## Se5Sn5Te (P-1), Vac(Sn)^× (site 1 of 3), 33-atom cell, chemical potentials of the pure elements
HSE06 results
remark: doubtful: it includes the strain energy of another functional's geometry
ΔE_f: 0.46 eV

## La2MgY (P4mm), Y(La)^× (next to 8 La and 4 Y), calculated in a cell of 32 atoms
r2SCAN results
density of states N(E) averaged over approximately E_F ± 0.4 eV: 1.257 states/eV per atom

## Fe5Mn2 (P-1)
PET-OMat-S (machine-learned potential) results
incompressibility: 182 GPa

## CoMoNi2Si5(100) slab (Imm2), 5.7 Å thick layer
HSE06 results
calculated bandgap energy: 0.00 eV

## Hf4N4Nb (I4/m)
PBEsol results
volume per atom: 12.4 Å3/atom

## C2BiO3 (C2/m), neutral O vacancy (1-fold site), 36-atom cell, from the pure elements
MACE-MPA-0+D3(BJ) (machine-learned potential) results
ΔE_f: 3.82 eV

## Al2Ir (P31m)
r2SCAN+D3(BJ)+SOC results
density of states N(E) averaged over approximately E_F ± 0.4 eV: 0.236 states/eV per atom

## Fe5Ga3 (Cmmm), neutral Fe-on-Ga antisite (next to 10 Fe and 2 Ga), 32-atom cell, Fe-rich
PET-OMat-S (machine-learned potential) results
ΔE_f: 0.18 eV

## GaPd2Y, (100)-oriented slab, ≈7 Å thick, Ga → In substitution at the outermost Ga sites
LDA results
density of states N(E) averaged over approximately E_F ± 0.2 eV: 0.610 states/eV per atom

## HgO3Pb(11-20) slab (R-3), 11.6 Å thick layer
MACE-MPA-0 (machine-learned potential) results
surface energy per unit area: 0.59 J/m2

## GaGeO3 (P-31m)
PBEsol results
volume per atom: 12.5 Å3/atom

## InGa7N7As (Pm), neutral N vacancy (site 5 of 7), 32-atom cell
HSE06 results
density of states N(E) averaged over approximately E_F ± 0.4 eV: 0.096 states/eV per atom

## CuGa2Te4 (P-42m)
PBEsol+D3(BJ) results
density of states N(E) averaged over approximately E_F ± 0.4 eV: 0.464 states/eV per atom

## MnPdPt14 (P4/mmm), Vac(Pt)^× (site 3 of 5), 32-atom cell, chemical potentials of the pure elements
r2SCAN+rVV10 results
ΔE_f: 1.35 eV

## CsF2, (001) film, about 11 Å thick
v2-sregTM results
work function φ: 6.95 eV

## Au2Al2STe3 (P1)
EV93 results
m_e*: 0.42 m0

## RbAlC2O6 (R-3), Cd substituting for Al, 1 in 4
LDA results
total magnetic moment per cell: 1 μB
maximum site-projected spin moment: 0.087 μB

## BiCaIn2 (P4/mmm), In(Bi)^×, 32-atom cell, chemical potentials of the pure elements
MACE-MPA-0 (machine-learned potential) results
ΔE_f: 0.31 eV

## As2GaIn5N4 (Cm), Li(i)^×, calculated in a cell of 24 atoms
r2SCAN results
density of states N(E) averaged over approximately E_F ± 0.4 eV: 0.091 states/eV per atom

## Sr2AuIn3 (Cm), neutral In vacancy (site 2 of 3), 24-atom cell, from the pure elements
r2SCAN+D3(BJ)-ATM results
ΔE_f: 1.62 eV

## YZn2Zr, (110)-oriented slab, thickness: approx. 7 Å, indexing: ordered cell
HSE06 results
calculated bandgap energy: 0.00 eV

## Ga8P7As (P1), neutral Ga vacancy (site 5 of 8), 32-atom cell
PBEsol results
calculated widest gap in the density of states around E_F: 1.220 eV
calculated highest occupied to lowest unoccupied eigenvalue gap: 0.000 eV

## CoNi(11-20) slab (P-6m2), 7.3 Å thick layer
LDA results
work function φ: 4.41 eV

## As2Cr2Sr (I4/mmm), Vac(Cr)^×, 25-atom cell, chemical potentials of the pure elements
OFR2 results
remark: not the ground state; doubtful: it includes the strain energy of another functional's geometry
ΔE_f: 0.25 eV